Within VASP (PBEsol with hybrid band edges), GeO2 with 45% SnO2, doped with 10^15.85 cm⁻³ Al, grown at 1000 °C with anion share 0.8 and 10^−4 bar of hydrogen (remark: hydrogen from H2 or its compound with the anion, whichever gives it the lower chemical potential) is found to have an acceptor transition level relative to the VBM of 0.632 eV.

Within r2SCAN+rVV10, calcite calcium carbonate (R-3c) is found to have a net spin moment of 0.00 μ_B/atom.

CaY4Pd2Bi (I4/mcm) was studied in DFT (r2SCAN), where its theoretical density equals 6.43 g/cm^3, its energy relative to the most stable decomposition products equals 40 meV/atom, its cohesive energy equals 4.38 eV/atom and its N(E_F) equals 0.84 per eV per atom.

Within ΔSCF r2SCAN with transition dipole from the orbitals, NV⁻ in (−0.5, −0.5, +0.25)%-strained diamond is found to have an excited-state radiative lifetime of 18.6 ns.

Within HSE06+D3, BaCdI4 (P4/nbm) is found to have an average volume per atom of 40.3 Å³/atom.

Ra3CoScO6 (Aea2) was studied in DFT (r2SCAN), where its maximum magnetic moment on an individual atom equals 2.57 μB, its volume magnetization μ_0M equals 0.00 T and its energy gain of the FM state over the most stable alternative spin configuration equals -117.6 meV per magnetic atom.

strontium aluminum niobate (Fm-3m) (gap: HSE06, wavelength: 589, thickness: 500) was studied in DFT (r2SCAN), where its computed Kane energy parameter of the lowest vertical band-to-band transition equals 0.00 eV.

Within hybrid DFT (HSE06), CdPbAs4P10 (Pnma) is found to have a computed smallest direct band-gap energy E_g,dir of 2.05 eV.

LiNi3O6 (C2/m) was studied in r2SCAN+U, where its theoretical density equals 4.65 g/cm^3 and its energy relative to the most stable decomposition products equals 60 meV/atom.

FeCoAs2 (101) (Pmn2_1) was studied in RPBE, where its E_ad of H using RPBE equals -0.16 eV, its E_ad of S using RPBE equals -0.58 eV and its difference in energy of adsorption (H minus S) at the GGA-RPBE level equals 0.42 eV.

Within r2SCAN broken-symmetry total energies, OV⁰ in 3C-SiC at (−1, −1, 0)% strain, 1.13% ¹³C and 0.5% ²⁹Si is found to have an energy of the singlet state above the triplet of 0.20 eV.

Within DFT (r2SCAN), BN: monolayer hexagonal BN with 1 B, 1 F and 1 O added, and 2 N removed, structure 451ef9 is found to have an energy relative to the initial configuration of -0.63 eV.

Within r2SCAN+rVV10, LiInF4 (Pbcn) is found to have a theoretical density of 4.82 g/cm^3, an energy relative to the most stable decomposition products of -23 meV/atom and a cohesive energy of 4.29 eV/atom.

WSe2:Nb (15% MoSe2, [Nb] = 10^20.67 cm⁻³, growth temperature 1075 °C, anion share 0.5) was studied in VASP (PBEsol with hybrid band edges) (remark: in holes, at the solubility limit), where its log10 doping limit (cm⁻³) equals 20.83.

Within r2SCAN+rVV10, TlGaF6 (R-3) is found to have a ΔH_f of -2.48 eV/atom.

Within hybrid DFT (HSE06), KNa3Th2P4 (P-3m1) is found to have a computed smallest direct band-gap energy E_g,dir of 1.97 eV.

ZnAl2Se2S2 (P-4m2) was studied in r2SCAN+rVV10, where its ΔH_f equals -0.94 eV/atom.

Na9(N3)Cl8 (C2/m) was studied in DD-RSH-CAM, where its computed energy gap equals 7.73 eV.

ZnAsO2Cl (P4mm) was studied in hybrid DFT (HSE06), where its computed energy gap equals 2.77 eV.

ordered PbI0.5Br2.5 (Pc) was studied in r2SCAN+rVV10, where its theoretical density equals 5.91 g/cm^3, its energy relative to the most stable decomposition products equals 46 meV/atom and its cohesive energy equals 2.65 eV/atom.

Within r2SCAN+D4, 1T-silicon ditelluride is found to have an area-normalized exfoliation energy of 15.7 meV/Å^2.

Within r2SCAN+rVV10, Rb3Sr2Pd6Ge6 (001) (I4/mmm) (a different cut) (remark: perhaps lowered by a distortion) is found to have a surface energy σ of 0.14 J m-2.

Within our DFT code (LDA, rigid bands), 2% tensile-strained CH3/Si3/CN with a 2D electron concentration of 20×10¹² cm⁻² is found to have a Stark shift ΔE_g of -25 meV, a V_gate of 2.83 V and a gate-stack CET of 1.68 nm.

Within DFT-PBE, Li2BaLaGe3 (111) (Cmcm) is found to have an electron work function of 2.79 eV.